Calculated properties

* H/AlN(0001), reaction H2O(g) + H* → OH* + H2(g) (exchange with a surface group; the molecule's H atom bonds to the surface group's H atom, and the rest of the molecule stays on the surface) at a surface Al atom, H coverage of 3/4 monolayer, surface supercell of 1.00 nm²: HSE06-D3(BJ)//r²SCAN+rVV10 (remark: not checked against measurements; a higher saddle may lie on the way; the saddle covers only a later part of the step; the saddle may be that of another motion) activation energy from the adsorbed state 0.53 eV, transition state energy with respect to the isolated reactants -1.59 eV
* Ca/Mo co-substituted Pca2₁ HfO$_{2}$ (Ca on 3.12% of cation sites, Mo on 3.12% of cation sites), stress-free, single Hf$_{30}$CaMoO$_{64}$ special quasirandom structure, collective polarization reversal through the nonpolar tetragonal intermediate: r²SCAN+rVV10 mean anion displacement between the two polarization states, relative to the cations 0.568 Å, effective charge per anion over the polarization reversal path -1.95 e
* face-centered cubic Pt, diffusion of the Ge$_\text{Pt}$-Vac$_\text{Pt}$ complex, path: the lowest for long-range travel: PBEsol (remark: this method missed its lab check) migration volume ΔV$_{m}$ = ∂E$_{m}$/∂P 2.3 Å3, dE_m/dε for in-plane biaxial strain, (111) plane (ε > 0 in tension, min. over orientations) -73 meV/%, strain derivative of the migration barrier for biaxial strain in the (111) plane (tensile positive), maximum over orientations 27 meV/%, smallest signed change in migration barrier per unit tensile strain over all orientations, uniaxial stress along [100] -62 meV/%, upper limit over orientations of the slope of hopping barrier versus tensile strain, uniaxial loading along [100] 20 meV/%
* excess Ni atom in a SiC:H dielectric with 42% H, q = +2, midgap Fermi level, mean over the most stable site in each supercell: PBEsol on r²SCAN geometries (remark: not checked against measurements; the glass is a bond-switching model) dissolution energy relative to bulk Ni 3.47 eV, incorporation energy relative to an isolated Ni atom -1.99 eV
* amorphous Al$_{2}$O$_{3}$ with 7.2 F atoms/nm², C atom (bonded to O and 2 C; one of 2 alike) of intact adsorbed acetylacetone (enol), surface coverage 0.90 nm⁻²: PBEsol ΔSCF on r²SCAN+rVV10 geometries (remark: not checked against measurements; one small patch, and a learned potential made the glass; the surface is metastable, as it has a lower form; less sure, as electrons probably drifted into a level that the hole pulls down) C 1s XPS chemical shift vs. C bonded to O and 2 C in gaseous acetylacetone, C–O 1.25 Å, C–C 1.43–1.50 Å 0.96 eV
* a-InZnO (In:Zn = 5:1), Zn atom (bonded to 3 O; to 4 O without the defect; 1.93 Å from the defect) at an O vacancy with one H 2.8 Å away (charge -1; as H on metal; the missing O was bonded to 2 In and 1 Zn; the metals nearest to the vacant site are In at 1.8 Å, Zn at 1.9 Å, In at 2.5 Å, Zn at 2.7 Å and In at 3.6 Å): r2SCAN (remark: not checked against measurements; a learned potential made the glass; it may ionize in a larger cell; metals trap two of the electrons, and in HSE06 such forms are almost never as stable as charge +1; without the cell's charged background, about 0.2 eV higher per unit of positive charge; with the core hole its sign may differ) initial-state ΔBE(Zn 1s) vs. the Zn mean in the defect-free film 0.55 eV, Zn 1s binding energy shift in the initial-state approximation, relative to the same atom without the defect 0.64 eV
* β-Si3N4(0001) with 6.0 NH2 and 6.0 NH per nm², etch step (*N)2(*NH)Si(NH2) + HF(g) + NH3(g) → (*N)(*NH)SiF(NH2) + *NH + NH3(g) (HF breaking the Si-N back bond (to *N), with NH3 as the proton's relay), 1.50 nm² cell: ωB97M-V//r²SCAN+rVV10 with a CCSD(T) cluster correction (remark: not checked against measurements; a better way to the gas may need less) desorption energy of the volatile product 0.30 eV
* rutile GeO$_{2}$, Mo-for-Ge substitution, charge 0, spin 1, about D2h symmetry, nucleus: O with 2 Ge at 1.87 Å and 1 Mo at 1.97 Å, 1.97 Å from the atom with the most spin, mean of 2 alike: HSE06 site-projected net spin of p character (PAW sphere) -0.015 electrons
* HfO2 (Pca21), Zr on Hf's site next to interstitial O, charge +1, spin 1/2, about C1 symmetry, nucleus: Hf with 7 O at 2.03 to 2.25 Å, 4.56 Å from the atom with the most spin: PBEsol on HSE06 geometries (remark: this charge is never the stable one; the electron may be partly the host's own) integrated spin magnetization in the atom's Voronoi volume 0.003 electrons
* substitutional Cu at the Ni site of the Si-terminated NiSi$_{2}$(111)/N-terminated TiN(111) coincident-site heterointerface, 0.88 nm² of interface per solute atom, surface cell ratio 7:12, relative rotation 10.9°, residual TiN strain -2.8% / -2.8%: r2SCAN (remark: this method missed its lab check; an idealized interface, with no sites tried inside the TiN; the conductor would break within itself first; the fracture surfaces are metastable) Rice-Wang strengthening energy per solute atom (positive = strengthening, negative = embrittling), solute remaining on the NiSi$_{2}$ surface -0.55 eV, ΔW$_{sep}$ (solute on the NiSi$_{2}$ fracture surface) -0.10 J m-2
* a-GaZnO (Ga:Zn = 2:1), O atom (of a hydroxyl; neighbours Ga at 1.87 Å (which has 4 O), Ga at 2.03 Å (5 O); H at 0.971 Å; 0.97 Å from the defect) at interstitial H (charge -1; as a hydroxyl; nearest metals Ga at 2.4 Å, Ga at 2.6 Å, Ga at 2.8 Å, Ga at 2.9 Å and Ga at 3.1 Å): r2SCAN (remark: not checked against measurements; a learned potential made the glass; metals trap two of the electrons; without the cell's charged background, about 0.2 eV higher per unit of positive charge; with the core hole its sign may differ) initial-state ΔBE(O 1s) vs. the O mean in the defect-free film 0.93 eV, O 1s binding energy shift in the initial-state approximation, relative to the same atom without the defect 0.82 eV
* the gas-phase ligand exchange TaCl5 + Ga(CH3)3 → Ta(CH3)Cl4 + Ga(CH3)2Cl: transition-state theory with Eckart tunneling on ωB97M-V//ωB97X-D3(BJ) (remark: not checked against measurements; overstated, as the saddle lies below the reactants) log10 of the reaction efficiency k/k$_{coll}$ at 100 °C in the high-pressure limit -2.6, log10 of the reaction efficiency k/k$_{coll}$ at 200 °C in the high-pressure limit -3.1, log10 of the reaction efficiency k/k$_{coll}$ at 300 °C in the high-pressure limit -3.5, log10 of the reaction efficiency k/k$_{coll}$ at 400 °C in the high-pressure limit -3.7
* interstitial S beneath the Al-terminated (110) surface of γ-TiAl, indices of the four-atom cell, 1.5 S atoms/nm², most stable site up to 2.15 Å deep: rev-vdW-DF2 (remark: this method missed its lab check on pure metals; metastable, as a structure with a displaced host atom lies lower) absorption energy (S referenced to gas-phase H$_{2}$S − H$_{2}$, negative = exothermic) -0.11 eV, relative energy vs. surface S 2.19 eV
* Ge–F bond cleavage in Ge(OH)$_{3}$-F by H$_{3}$PO$_{4}$ in aqueous solution, 3 extra explicit H2O, [etchant] = 1 M, associative pathway: ωB97M-V/C-PCM//B3LYP-D4 (remark: this method missed its lab check) relative Gibbs energy of the intermediate adduct (25 °C, separated reactants taken as zero) -23.5 kJ/mol
* gaseous Sb(NEtMe)(OH), name: (ethylmethylamido)(hydroxo)antimony: ωB97M-V//ωB97X-D3(BJ) (remark: not checked against measurements) adiabatic ionization potential 6.31 eV
* non-crystalline HfF$_{4}$, reaction Hf* + 4 F* + 4 Si(CH3)3(OCH3)(g) → Hf vacancy + Hf(OCH3)4(g) + 4 SiF(CH3)3(g) at a top Hf atom (originally bonded to 6 F), 1.39 nm² supercell: rev-vdW-DF2//r²SCAN+rVV10 (remark: r2SCAN+rVV10 missed its lab check on which materials etch; one site of one small amorphous model) overall reaction energy per atom removed 1.99 eV